InAl2GaAs3Sb in Cm
functional: DFT-r2SCAN
remark: doubtful
average electron effective mass: 0.18 m₀

HgZn7Se8 in Pm
functional: DFT-PBE
average electron effective mass: 0.07 m₀

ZrPtS2Se2 in Pm
functional: DFT (LDA)
average electron effective mass: 0.36 m₀

SnGeSi4O12 in C2
functional: DFT-PBEsol
average electron effective mass: 0.62 m₀

B8N4AsP3 in R3m
functional: GFN1-xTB (tight binding)
average electron effective mass: 0.61 m₀

WMoSe4 in Pmma
functional: optB88-vdW
average electron effective mass: 0.70 m₀

SnSSe in Cm
functional: PBE+D3(BJ)
average electron effective mass: 0.32 m₀

InGaS2 in P6_3mc
functional: WC
average electron effective mass: 0.15 m₀